Calculations on YIrZn4 in F-43m with r2SCAN meta-GGA yield a CBM effective mass of 1.50 m_e.

Calculations on YClF2 in Cmcm with r2SCAN meta-GGA yield a CBM effective mass of 1.00 m_e.

Calculations on RbTl2VCl6 in R-3 with r2SCAN+U+rVV10 yield a CBM effective mass of 7.50 m_e.

With r2SCAN+rVV10, we obtain for C9H3BrOS2 in P-1 a CBM effective mass of 10.00 m_e.

With r2SCAN+rVV10, we obtain for Ba3Bi2S7 in C2/m a CBM effective mass of 0.80 m_e.

Calculations on Tl3La2HoTe6 in C2/m with r2SCAN+rVV10 yield a CBM effective mass of 0.84 m_e.

Calculations on Ag2ZnF8 in P4/mcc with r2SCAN meta-GGA yield a CBM effective mass of 2.00 m_e.

Calculations on Ca8Bi4H2O in I4/mmm with r2SCAN+rVV10 yield a CBM effective mass of 0.86 m_e.

Calculations on K2TlRhF6 in Fm-3m with r2SCAN meta-GGA yield a CBM effective mass of 1.30 m_e.

Calculations on Sr2CuRh3O8 in Cm with r2SCAN meta-GGA yield a CBM effective mass of 15.00 m_e.

With r2SCAN+rVV10, we obtain for Bi3TeBr7 in P3m1 a CBM effective mass of 0.43 m_e.

Calculations on ScAlO3 (scandium aluminate) in R-3 with r2SCAN meta-GGA yield a CBM effective mass of 3.20 m_e.

Calculations on CuSbS2 (copper antimony disulfide) in C2/c with r2SCAN meta-GGA yield a CBM effective mass of 0.78 m_e.

With r2SCAN meta-GGA, we obtain for Ba3Mo2O9 in R-3c a CBM effective mass of 4.70 m_e.

With r2SCAN meta-GGA, we obtain for Sc2WO6 in P4_2/mnm a CBM effective mass of 2.40 m_e.

Calculations on NaNF in P2_1/c with r2SCAN meta-GGA yield a CBM effective mass of 3.50 m_e.

Calculations on Sc2Se3 (scandium(III) selenide) in P-3m1 with r2SCAN+rVV10 yield a CBM effective mass of 0.62 m_e.

With r2SCAN+rVV10, we obtain for RbCdAsCl6 in P312 a CBM effective mass of 1.80 m_e.

With r2SCAN+rVV10, we obtain for Rb2CoPt2Se4 in C2/m a CBM effective mass of 1.50 m_e.

Calculations on Tl3Y2BiSe6 in C2/m with r2SCAN+rVV10 yield a CBM effective mass of 0.26 m_e.

Calculations on Ag2Se2O7 in C2/m with r2SCAN meta-GGA yield a CBM effective mass of 0.43 m_e.

Calculations on Li4ZnMnO6 in C2 with r2SCAN+U yield a CBM effective mass of 3.80 m_e.

With r2SCAN meta-GGA, we obtain for CaMg(PO4)F in C2/c a CBM effective mass of 0.52 m_e.

With r2SCAN meta-GGA, we obtain for LiScPdGe in F-43m a CBM effective mass of 0.70 m_e.

With r2SCAN meta-GGA, we obtain for Ba2Cu7(AsO4)6 in P-1 a CBM effective mass of 20.00 m_e.

Calculations on SrC2 in Immm with r2SCAN meta-GGA yield a CBM effective mass of 0.69 m_e.

With r2SCAN meta-GGA, we obtain for PaUO5 in C2/c a CBM effective mass of 1.80 m_e.

With r2SCAN+rVV10, we obtain for RbLaCdCl6 in P-31c a CBM effective mass of 1.60 m_e.

Calculations on Fr2NiCl4 in I4/mmm with r2SCAN+U+rVV10 yield a CBM effective mass of 3.50 m_e.

With r2SCAN+U, we obtain for NaMnInF6 in P42nm a CBM effective mass of 0.58 m_e.

Calculations on K5ThF9 in Cmc2_1 with r2SCAN meta-GGA yield a CBM effective mass of 0.61 m_e.

With r2SCAN meta-GGA, we obtain for K2MgPd2O6 in C2/m a CBM effective mass of 2.20 m_e.